Crystal & Symmetry & Case & Theory & Remark & Total energy with respect to the C2/m-ordered phase [meV/atom] \\
\hline
triclinic RuTeCl & P1 & - & rev-vdW-DF2 & doubtful: two programs disagree under rev-vdW-DF2 & 11.67 \\
triclinic SnTeS$_4$ & P$\bar{1}$ & P-1 order with 58% unlike pairs & rev-vdW-DF2 & - & -4.799 \\